Simulation summary

Compound & Symmetry & Method & Density of states N(E) averaged over approximately EF ± 0.2 eV [states/eV per atom] \\
\hline
NbWB & Cmcm & optB86b-vdW & 0.323 \\